DFT results

crystal; symmetry; case; functional; remark; result
Ga2Al2P3Sb; Cm, no. 8; -; DFT (PBEsol); doubtful; static dielectric constant 12.9
Ru3CoNiAl5; P4mm, no. 99; -; DFT (PBEsol); -; "average DOS within approximately ±0.2 eV of the Fermi level 0.568 states/eV per atom; polycrystalline shear modulus in the Voigt-Reuss-Hill approximation 112.5 GPa; Hill Young's modulus EH 284.5 GPa; elastic stiffness constant C11 313.9 GPa; elastic stiffness constant C12 143.7 GPa; elastic stiffness constant C13 140.0 GPa"
xenon(II) fluoride; I4/mmm, no. 139; -1.5% uniaxial strain along [001]; rVV10; -; volume per atom 20.5 Å³ per atom
RuCuCo2Al4; I4/mmm, no. 139; -; r2SCAN meta-GGA; -; "average DOS within approximately ±0.2 eV of the Fermi level 0.303 states/eV per atom; polycrystalline shear modulus in the Voigt-Reuss-Hill approximation 112.0 GPa; Hill Young's modulus EH 280.1 GPa; elastic stiffness constant C11 334.2 GPa; elastic stiffness constant C12 94.30 GPa; elastic stiffness constant C13 144.5 GPa"
CdHgZn4Se6; P3m1, no. 156; -; HSE06 hybrid DFT; -; calculated E_gap 1.16 eV
bismuth(III) oxybromide; -; two-dimensional structure; r2SCAN meta-GGA; -; formation energy from the elements -1.31 eV per atom
NaLiTa2O6; R3, no. 146; R3 order with 46% unlike pairs; HISS; doubtful: it includes the strain energy of another functional's geometry; energy relative to the R3 ordering with 100% unlike pairs 35.67 meV atom⁻¹
Co3Pd5; P4/mmm, no. 123; -; EAM (force field); -; volume per atom 13.6 Å³ per atom